non-crystalline InGaZnO4 carrying 6.9 OH per nm² of surface, surface O atom (bonded to Ga and In, and to Hf of the adsorbate; 0.4 Å below the adsorbate-free surface's top heavy atom) beside reacted Hf(NEtMe)4 (turned into C12H33HfN4 (with H from the slab, on Ga and O)), adsorbate coverage of 0.43 per nm² by r2SCAN ΔSCF on r2SCAN+rVV10 geometries (remark: its lab check passed, but had no case like this; one small patch, and a learned potential made the glass; the surface is metastable, as it has a lower form; other products may be lower) -> core-level O 1s binding energy (from the vacuum level of the adsorbate-free surface, calibrated to one measured line) 534.54 eV, core-level O 1s binding-energy shift (relative to the substrate's own line) 0.00 eV, initial-state part of the O 1s shift (relative to the substrate's own line) -0.25 eV, final-state (screening) part of the O 1s shift (relative to the substrate's own line) 0.25 eV
m-hafnium oxide, Sr-on-Hf substitution complexed with an O vacancy defect, O site surrounded by 3 Hf atoms averaging 2.08 Å away, m_tot(q = 0) = 0 μB, m_tot(q = -1) = 1 μB by HISS (remark: the host also self-traps holes; such barriers missed their lab check, and real ones can be far lower) -> Marcus capture barrier (hole capture at charge -1) 2.22 eV
Si0.5Ge0.5(100)-(2×1), with one H on each dimer atom, after adsorbing 3.3 HF per nm², surface unit cell of 1.23 nm² by HSE06//r2SCAN+rVV10 (remark: a rebuilt layer, which a real surface needn't reach; one random arrangement of the alloy; r2SCAN+rVV10 missed its lab check on level shifts) -> highest occupied level of the slab's upper half (relative to vacuum) -5.81 eV, lowest unoccupied level of the slab's upper half (relative to vacuum) -3.79 eV
pristine α-Al2O3(0001), band of the rock of CH3 bonded to Si (mixed with the antisymmetric Si-C stretch of CH3 bonded to Si; the 2nd highest in wavenumber of 4 such; one mode per cell) at the reacting site after the step SiMe3Cl → SiMe3* + Cl*, 1.4 nm² supercell by r2SCAN+rVV10 (remark: other bonds also changed, which the equation doesn't show; the product may have lower forms) -> share of the named motion in the band 55 %